Simulation summary

## CsCl-type LiAu in Pm-3m, +1.5% shear strain between [001] and [110]
DFT (PBEsol) results
average distance from each atom to its closest neighbor: 2.654 Å
smallest first-neighbour distance of lithium: 2.654 Å
longest Li bond length in the first coordination shell: 2.692 Å